First-principles data

HfZrSi2O8 (space group P2) by DFT-PBEsol -> mean bond length at the Si site for 6-fold coordination 1.828 Å
orthorhombic O8 Si1 Sn3 (space group Immm) by DFT-r2SCAN -> mean bond length at the Si site for 6-fold coordination 1.841 Å
Sn4SiGe3O16 (space group Pmm2) by DFT-PBE -> mean bond length at the Si site for 6-fold coordination 1.868 Å
orthorhombic Ge1 O16 Si3 Sn4 (space group Imm2) by DFT-PBE -> mean bond length at the Si site for 6-fold coordination 1.853 Å
orthorhombic Ge1 O4 Si1 (space group Pnc2) by DFT-r2SCAN -> mean bond length at the Si site for 6-fold coordination 1.802 Å
orthorhombic C2 N3 Nb6 Si1 (space group Amm2) by DFT-r2SCAN -> mean bond length at the Si site for 6-fold coordination 2.469 Å
triclinic Ge2 O8 Si1 Sn1 (space group P-1) by DFT-PBE -> mean bond length at the Si site for 6-fold coordination 1.834 Å
orthorhombic Ge1 O8 Si1 Sn2 (space group Immm) by DFT-PBEsol -> mean bond length at the Si site for 6-fold coordination 1.832 Å
triclinic Ge1 O12 S4 Si1 (space group P-1) by DFT-r2SCAN -> mean bond length at the Si site for 6-fold coordination 1.781 Å
triclinic Ge1 Hf1 O8 Si2 (space group P-1) by DFT-PBE -> mean bond length at the Si site for 6-fold coordination 1.835 Å